Ni2Al3 in No. 164, S_i defect, S pushes one Ni aside and takes its lattice position, S2 atmosphere at 1 bar, barring compound formation / r2SCAN+rVV10 on rescaled r2SCAN geometries (remark: not checked against measurements; the lowest interstitial has a host atom off its site, which may take a high barrier to reach; in the undisturbed crystal it would dissolve less, bind to vacancies more strongly and perhaps move faster) / log₁₀ solubility of S (S/host atomic ratio) at 100 °C -11.9 / log₁₀ solubility of S (S/host atomic ratio) at 400 °C -8.6 / log₁₀ solubility of S (S/host atomic ratio) at 800 °C -7.0
trinickel aluminide in No. 221, S_i defect, in equilibrium with H2S and H2 at 1 bar each, compound phases excluded / PBEsol on rescaled r2SCAN geometries (remark: not checked against measurements; run without spin, though r2SCAN would give the crystal moments) / log₁₀ solubility of S (S/host atomic ratio) at 100 °C -16.7 / log₁₀ solubility of S (S/host atomic ratio) at 400 °C -10.9 / log₁₀ solubility of S (S/host atomic ratio) at 800 °C -8.1
ruthenium dioxide in No. 136, S_i defect, in equilibrium with H2S and H2 at 1 bar each, compound phases excluded / r2SCAN+rVV10 on rescaled r2SCAN geometries (remark: not checked against measurements; run without spin, though r2SCAN would give the crystal moments) / log₁₀ solubility of S (S/host atomic ratio) at 100 °C -51.5 / log₁₀ solubility of S (S/host atomic ratio) at 400 °C -30.0 / log₁₀ solubility of S (S/host atomic ratio) at 800 °C -20.0
vanadium disilicide in No. 180, S_i defect, in equilibrium with H2S and H2 at 1 bar each, compound phases excluded / r2SCAN+rVV10 on rescaled r2SCAN geometries (remark: not checked against measurements) / log₁₀ solubility of S (S/host atomic ratio) at 100 °C -76.0 / log₁₀ solubility of S (S/host atomic ratio) at 400 °C -43.5 / log₁₀ solubility of S (S/host atomic ratio) at 800 °C -28.4
zirconium nitride in No. 225, S_i defect, S_N plus the kicked-out N atom, p_H2S = p_H2 = 1 bar, competing compounds not considered / r2SCAN meta-GGA (remark: not checked against measurements; the lowest interstitial has a host atom off its site, which may take a high barrier to reach; in the undisturbed crystal it would dissolve less, bind to vacancies much more strongly and perhaps move faster; the small cell strains the interstitial, raising its energy) / log₁₀ solubility of S (S/host atomic ratio) at 100 °C -72.3 / log₁₀ solubility of S (S/host atomic ratio) at 400 °C -40.9 / log₁₀ solubility of S (S/host atomic ratio) at 800 °C -26.2